Calculated properties

* rutile SnO2 (P42/mnm): r2SCAN+rVV10 density 6.95 g/cm³, energy above competing phases -548 meV/atom, cohesive energy 5.01 eV/atom; vs measured: density 6950 kg/m³ (tetragonal, 293 K), cohesive energy 4.77 eV per atom (tetragonal, atomization enthalpy at 298 K, thermochemical cycle)
* InAuCd2Te4 (Pmn2_1): r2SCAN+rVV10 density 6.46 g/cm³, energy above competing phases 46 meV/atom, cohesive energy 2.76 eV/atom
* Ba12Hf6Zr5TiO36 (Pmmm): PBEsol density 7.35 g/cm³, energy above competing phases 2 meV/atom
* Be3PtNiHf (P2_13): PBEsol density 11.35 g/cm³, energy above competing phases -70 meV/atom
* KSnSb (P63mc): r²SCAN density 4.21 g/cm³, energy above competing phases -40 meV/atom, cohesive energy 2.66 eV/atom
* Si7Se2 (I-4m2): r2SCAN+rVV10 density 2.98 g/cm³, cohesive energy 4.45 eV/atom
* white tin (Sn): r²SCAN density 7.15 g/cm³, energy above competing phases 126 meV/atom, cohesive energy 3.13 eV/atom, states at Fermi level 0.44 per eV per atom; vs measured: density 7.3 g/cm³ (white tin (β, body-centred tetragonal)), cohesive energy 3.131 eV per atom (enthalpy of atomization at 298 K)
* NdRuO3 (Pnma): r²SCAN density 7.97 g/cm³, energy above competing phases 49 meV/atom
* NH4In4IBr4 (P-4): r2SCAN+rVV10 density 4.77 g/cm³, cohesive energy 2.91 eV/atom
* Zr8B12SeS (P-6m2): r²SCAN density 6.26 g/cm³, energy above competing phases 38 meV/atom, cohesive energy 6.84 eV/atom, states at Fermi level 0.11 per eV per atom
* Pt7I8Br6 (Cmce): r²SCAN density 6.60 g/cm³, energy above competing phases 32 meV/atom, cohesive energy 2.99 eV/atom
* VBO4 (I-4): r²SCAN density 2.49 g/cm³, energy above competing phases 16 meV/atom, cohesive energy 6.16 eV/atom
* Al2BiS4 (P4/nnc): r2SCAN+rVV10 density 3.87 g/cm³, energy above competing phases -19 meV/atom, cohesive energy 4.22 eV/atom
* NiCuSe2 (P-3m1): r²SCAN density 7.08 g/cm³, energy above competing phases 78 meV/atom, cohesive energy 3.62 eV/atom, states at Fermi level 0.37 per eV per atom
* AgBaN (P4_2/mmc): r2SCAN+rVV10 density 6.56 g/cm³, energy above competing phases 221 meV/atom, cohesive energy 3.69 eV/atom, states at Fermi level 0.08 per eV per atom
* Mo5Si3Te3Se7S6 (Pm): r2SCAN+rVV10 density 4.63 g/cm³, energy above competing phases 37 meV/atom, cohesive energy 4.36 eV/atom
* Zn2KO2 (I4/mmm): r²SCAN density 4.16 g/cm³, energy above competing phases 380 meV/atom, cohesive energy 2.95 eV/atom, states at Fermi level 0.14 per eV per atom
* BeMgSi2As4 (I-42m): r²SCAN density 3.85 g/cm³, energy above competing phases 74 meV/atom, cohesive energy 3.58 eV/atom
* GaFe3Te2 (P6_3/mmc): PBEsol density 7.33 g/cm³, energy above competing phases 48 meV/atom, states at Fermi level 0.42 per eV per atom
* PtCo7 (Fm-3m): r²SCAN density 10.90 g/cm³, energy above competing phases 49 meV/atom, cohesive energy 4.85 eV/atom, states at Fermi level 0.81 per eV per atom
* CsSi8H (P2_1/m): r²SCAN density 2.77 g/cm³, energy above competing phases 18 meV/atom, cohesive energy 4.08 eV/atom
* 1T-ZrTe2: r²SCAN density 5.90 g/cm³, energy above competing phases -85 meV/atom, cohesive energy 4.47 eV/atom, states at Fermi level 0.14 per eV per atom; vs measured: density 6.38 g/cm³, cohesive energy 4.58 eV per atom (heats of formation)
* CuS (R-3m): r²SCAN density 4.68 g/cm³, energy above competing phases -35 meV/atom, cohesive energy 3.71 eV/atom, states at Fermi level 0.62 per eV per atom; vs measured: CuS (P63/mmc): cohesive energy 670.2 kJ/mol (standard enthalpy of atomisation at 298 K); CuS (hexagonal, P63/mmc): density 4.6 g/cm³ (298 K)
* MgSb (Pbca): r2SCAN+rVV10 density 4.31 g/cm³, energy above competing phases 43 meV/atom, cohesive energy 2.66 eV/atom